{"compound": "hydroxylated monoclinic ZrO2(-111), with 4.5 bridging OH per nm²", "system": "Cl atom (bonded to Zr of the surface; accepting an H bond from O) of reacted HfCp2Cl2 (split into C10H10ClHf (on O) and Cl (on Zr)), coverage 0.75 per nm²", "method": "r²SCAN+rVV10", "remark": "other products may be lower", "bond length Cl-Zr (to the surface) [Å]": 2.56, "hydrogen-bond length from H to its acceptor (accepted from O) [Å]": 2.41, "height above the adsorbate-free surface's top heavy atom [Å]": 0.9}
{"compound": "fluorinated m-HfO2(001) with 7.6 bridging F/nm²", "system": "Cl atom (bonded to Zr; one of 2 alike) of intact adsorbed ZrCl4, coverage 0.95 per nm²", "method": "r²SCAN+rVV10", "remark": "one of several forms of this termination; the surface is metastable, as it has a lower form", "bond length Cl-Zr [Å]": 2.34, "height above the adsorbate-free surface's top heavy atom [Å]": 3.1}
{"compound": "amorphous InGaZnO4 with 6.9 OH per nm²", "system": "Cl atom (in Cl2Zr; bonded to Zr, and to Ga of the surface) of the adsorbed product of the step O-H* + O-ZrCl3* → (O)2ZrCl2* + HCl (earlier: ZrCl4 binds at O-H and loses Cl as HCl), coverage 0.86 per nm²", "method": "r²SCAN+rVV10", "remark": "one small patch, and a learned potential made the glass; the surface is metastable, as it has a lower form; the product may have lower forms", "bond length Cl-Zr [Å]": 2.58, "bond length Cl-Ga (to the surface) [Å]": 2.60, "height above the adsorbate-free surface's top heavy atom [Å]": 0.2}